Calculated properties

formula  system  functional  remark  formation energy in the +2 charge state with the Fermi level at the valence band maximum [eV]  formation energy in the +1 charge state with the Fermi level at the valence band maximum [eV]  formation energy in the 0 charge state with the Fermi level at the valence band maximum [eV]  formation energy with the Fermi level at midgap [eV]
CuAu-I AlGaAs$_{2}$  Bi incorporated on the Al sublattice, an ordered alloy, in the growth that favours it most, with chemical potentials relative to the elements of 0 eV for Bi and -1.2 eV for Al  r2SCAN with HSE06 band edges  not checked against measurements  0.38  0.76  1.70  1.69